Calculated properties

## gaseous Cu(Me-amd)2, name: bis(N,N'-dimethylacetamidinato)copper
G0W0@ωB97X-D3(BJ)//ωB97X-D3(BJ) results
remark: not checked against measurements
BE of occupied level 19 (levels counted from the highest, degeneracies grouped): 11.8 eV
BE of occupied level 20 (levels counted from the highest, degeneracies grouped): 12.2 eV
BE of occupied level 21 (levels counted from the highest, degeneracies grouped): 12.9 eV
BE of occupied level 22 (levels counted from the highest, degeneracies grouped): 13.2 eV
BE of occupied level 23 (levels counted from the highest, degeneracies grouped): 13.3 eV
BE of occupied level 24 (levels counted from the highest, degeneracies grouped): 13.7 eV

## gaseous PCl2(NiPr2), name: dichloro(diisopropylamino)phosphine
G0W0@ωB97X-D3(BJ)//ωB97X-D3(BJ) results
remark: not checked against measurements
BE of occupied level 19 (levels counted from the highest, degeneracies grouped): 20.1 eV
BE of occupied level 20 (levels counted from the highest, degeneracies grouped): 20.4 eV
BE of occupied level 21 (levels counted from the highest, degeneracies grouped): 22.7 eV
BE of occupied level 22 (levels counted from the highest, degeneracies grouped): 24.0 eV
BE of occupied level 23 (levels counted from the highest, degeneracies grouped): 24.6 eV
BE of occupied level 24 (levels counted from the highest, degeneracies grouped): 25.4 eV

## gaseous Ta(NtBu)Br2, name: dibromo(tert-butylimido)tantalum
G0W0@ωB97X-D3(BJ)//ωB97X-D3(BJ) results
remark: not checked against measurements
BE of occupied level 19 (levels counted from the highest, degeneracies grouped): 26.8 eV

## gaseous Co(allyl)(CO), name: (allyl)(carbonyl)cobalt
G0W0@ωB97X-D3(BJ)//ωB97X-D3(BJ) results
remark: not checked against measurements
BE of occupied level 19 (levels counted from the highest, degeneracies grouped): 18.5 eV
BE of occupied level 20 (levels counted from the highest, degeneracies grouped): 19.1 eV
BE of occupied level 21 (levels counted from the highest, degeneracies grouped): 21.5 eV
BE of occupied level 22 (levels counted from the highest, degeneracies grouped): 25.1 eV
BE of occupied level 23 (levels counted from the highest, degeneracies grouped): 35.0 eV

## gaseous CuCp(PF3), name: (cyclopentadienyl)(trifluorophosphine)copper
G0W0@ωB97X-D3(BJ)//ωB97X-D3(BJ) results
remark: not checked against measurements
BE of occupied level 19 (levels counted from the highest, degeneracies grouped): 38.7 eV
BE of occupied level 20 (levels counted from the highest, degeneracies grouped): 40.2 eV

## gaseous Ir(MeCp)(chd), name: (1,3-cyclohexadiene)(methylcyclopentadienyl)iridium
G0W0@ωB97X-D3(BJ)//ωB97X-D3(BJ) results
remark: not checked against measurements
BE of occupied level 19 (levels counted from the highest, degeneracies grouped): 18.1 eV
BE of occupied level 20 (levels counted from the highest, degeneracies grouped): 19.4 eV
BE of occupied level 21 (levels counted from the highest, degeneracies grouped): 21.5 eV
BE of occupied level 22 (levels counted from the highest, degeneracies grouped): 22.6 eV
BE of occupied level 23 (levels counted from the highest, degeneracies grouped): 23.7 eV
BE of occupied level 24 (levels counted from the highest, degeneracies grouped): 25.8 eV

## gaseous Si(CH2Ph)(OMe)3, name: (benzyl)trimethoxysilane
G0W0@ωB97X-D3(BJ)//ωB97X-D3(BJ) results
BE of occupied level 19 (levels counted from the highest, degeneracies grouped): 19.0 eV
BE of occupied level 20 (levels counted from the highest, degeneracies grouped): 19.6 eV

## gaseous SiCl2(OSiMe3), name: dichloro(trimethylsiloxo)silicon
G0W0@ωB97X-D3(BJ)//ωB97X-D3(BJ) results
remark: not checked against measurements
BE of occupied level 19 (levels counted from the highest, degeneracies grouped): 22.4 eV
BE of occupied level 20 (levels counted from the highest, degeneracies grouped): 23.3 eV
BE of occupied level 21 (levels counted from the highest, degeneracies grouped): 25.1 eV
BE of occupied level 22 (levels counted from the highest, degeneracies grouped): 25.7 eV
BE of occupied level 23 (levels counted from the highest, degeneracies grouped): 31.0 eV